Calculations on Sb2SSeTe (P21/m, monoclinic) with evGW@r2SCAN yield a theoretical electronic band gap of 0.38 eV.

Calculations on BiAgBaSeS2 (Pm, monoclinic) with MS2 yield a theoretical electronic band gap of 1.30 eV.

Calculations on MoNb2Ta3 (Cmmm, orthorhombic) with PBEsol yield a theoretical electronic band gap of 0.00 eV.

With r2SCAN+D3(BJ), we obtain for Ga5In3As8 (P3m1, trigonal) a theoretical electronic band gap of 0.31 eV.

With LDA, we obtain for AuTiZr (I4mm, tetragonal) a theoretical electronic band gap of 0.00 eV.

With HSE06, we obtain for LaBaSi2 (Cmcm, orthorhombic) a theoretical electronic band gap of 0.00 eV.

Calculations on Hf2Na2O5 (C2/m, monoclinic) (-0.75% [100] uniaxial strain) with DD-PBE0 yield a theoretical electronic band gap of 6.60 eV.

Calculations on Sc2LaCs3S6 (Cm, monoclinic) with r2SCAN+rVV10 yield a theoretical electronic band gap of 2.41 eV.